First-principles data

HfZrSn2S8 (C2/m), neutral missing sulfur atom (next to 1 Hf, 1 Sn and 1 Zr), 24-atom cell, from the pure elements; r2SCAN+SOC; defect formation energy: 1.97 eV
Mn2CrGeS6 (R3), neutral Mn vacancy (site 1 of 2), 30-atom cell, from the pure elements; r2SCAN+rVV10 (remark: doubtful: it includes the strain energy of another functional's geometry); defect formation energy: 2.83 eV
CdZn3STe3 (Pmm2), neutral missing cadmium atom, 32-atom cell, from the pure elements; SevenNet-0 (machine-learned potential); defect formation energy: 1.50 eV
NbMoCo4 (R-3m), neutral missing cobalt atom (site 1 of 3), 36-atom cell, from the pure elements; hybrid DFT (HSE06) (remark: doubtful: it includes the strain energy of another functional's geometry); defect formation energy: 1.53 eV